DFT-PBEsol predicts that In6Bi2SbSe3 [C2/m, monoclinic] has a bulk modulus of 56 GPa.
optB88-vdW gives the (10-10) facet of Mg3Y3Ir2Au [P-62m, hexagonal] (d_slab = 19.1 Å) a work function of 3.2 eV.
BEEF-vdW predicts that the (001) facet of NiSiO3 [C2/c, monoclinic] (d_slab = 4.9 Å) (remark: doubtful: it includes the strain energy of another functional's geometry) has a surface energy of 1.2 J/m².
MACE-MPA-0 (machine-learned potential) gives C at the N position in ZrTiN [Pmn21, orthorhombic] (on 1 of 8 sublattice sites) a substitution energy of 1.7 eV.
LMBJ gives P at the Se position in Sr3SeTe2 [C2/m, monoclinic] (on 1 of 5 sublattice sites) a net spin moment of the cell of 1 μB and a largest spin moment on one atom of 0.329 μB.
hybrid DFT (HSE06) predicts that a (100) film of FeCo4Ge (about 15 Å thick (on the ordered crystal's own axes), with Ir for the outermost Co) has a net magnetic moment of 1.5 μB per atom.
DFT (r2SCAN) gives a neutral Ni vacancy (next to 9 Co and 3 Ni) in Co13Ni3 [Amm2] (32-atom cell) a mean outward shift of the defect site's first shell of neighbours of -0.033 Å and a largest shift of a host atom of 0.074 Å.
PET-OMAD-S (machine-learned potential) predicts that ZrPtCuAl [F-43m, cubic] has a volume of 16 Å³ per atom.
DFT (r2SCAN) predicts that Ta at the In position (site 1 of 2) in bixbyite In2O3 [Ia-3, cubic] (on 1 of 16 sublattice sites) has a lattice constant a of 10.22 Å, a mean distance from the doped site to its 6 nearest neighbours of 2.018 Å and a change in volume per atom of 1.314 %.
DFT (r2SCAN) predicts that the (11-20) facet of Ru3RhCo3 [R3m, rhombohedral] (d_slab = 5.2 Å) (remark: doubtful) has a surface energy of 2.6 J/m².
Stillinger-Weber (force field) predicts that Hg2Zn2STe3 [Cm, monoclinic] has a lowest optical phonon at the zone centre (negative if imaginary) of 48.00 cm⁻¹.
HSEsol predicts that a neutral Fe vacancy in ScRuFe2C [P4/mmm] (30-atom cell) has a density of states within about 0.4 eV of the Fermi level of 0.407 states/eV per atom, a spin polarisation near the Fermi level of -27.43 %, a net spin moment of the cell of 24.4 μB and a largest spin moment on one atom of 2.800 μB.